baddeleyite (ZrO₂), Ge_Zr defect, charge +1, spin 1/2, about C1 symmetry, nucleus: Zr with 7 O at 2.03 to 2.22 Å, 2.21 Å from the atom with the most spin
functional: DD-PBE0 on HSE06 geometries
quadrupole coupling eQVzz/h of ⁹¹Zr: -36.4 MHz
net spin on the atom (in its Voronoi cell): -0.011 electrons

HfZrO4 [Pc], N on O's site next to a vacancy of O, polar orthorhombic phase, Hf and Zr in alternate (001) planes, charge 0, spin 1/2, on the O site with 1 Hf and 2 Zr at a mean 2.11 Å and the O site with 2 Hf and 2 Zr at a mean 2.19 Å, about C1 symmetry, nucleus: Zr with 6 O at 2.10 to 2.22 Å, with the most spin
functional: PBEsol on HSE06 geometries
quadrupole coupling eQVzz/h of ⁹¹Zr: -53.5 MHz
net spin on the atom (in its Voronoi cell): 0.286 electrons